{"formula": "one Ti atom filling a single Ir vacancy 3.5 Å beneath the Si-terminated (011) facet of IrSi", "case": "indexed with b < a < c", "xc": "rev-vdW-DF2", "signed vertical distance of Ti above the clean slab's top atoms [Å]": -3.30, "off-centre displacement of the titanium atom [Å]": 0.22, "r(Ti–nearest Si) [Å]": 2.58, "r(Ti–nearest Ir) [Å]": 2.64, "net Bader charge of Ti [e]": 1.32, "largest shift in a host atom's position [Å]": 0.26}
{"formula": "Ti substituting for one Si atom in the topmost atomic layer of Si-terminated C54 TiSi2(111)", "case": "cell edges a₀ < b₀ < c₀, Ti sits off the site in the optimized structure", "xc": "rev-vdW-DF2", "remark": "the clean surface is partly reconstructed", "signed vertical distance of Ti above the clean slab's top atoms [Å]": 0.47, "off-centre displacement of the titanium atom [Å]": 2.26, "nearest Ti–Ti distance for the Ti atom [Å]": 2.50, "r(Ti–nearest Si) [Å]": 2.53, "net Bader charge of Ti [e]": 0.82, "largest shift in a host atom's position [Å]": 0.50}
{"formula": "Ti substituting for one Al atom at a depth of 4.0 Å in Al-terminated Al3Ta(110)", "xc": "rev-vdW-DF2", "signed vertical distance of Ti above the clean slab's top atoms [Å]": -3.92, "off-centre displacement of the titanium atom [Å]": 0.05, "r(Ti–nearest Ta) [Å]": 2.77, "r(Ti–nearest Al) [Å]": 2.83, "net Bader charge of Ti [e]": 0.83, "largest shift in a host atom's position [Å]": 0.12}
{"formula": "substitutional Ti at a top-layer Si site of the Si-terminated tetragonal WSi2(112) surface", "xc": "rev-vdW-DF2", "signed vertical distance of Ti above the clean slab's top atoms [Å]": 0.09, "off-centre displacement of the titanium atom [Å]": 0.11, "r(Ti–nearest W) [Å]": 2.58, "r(Ti–nearest Si) [Å]": 2.62, "net Bader charge of Ti [e]": 1.08, "largest shift in a host atom's position [Å]": 0.18}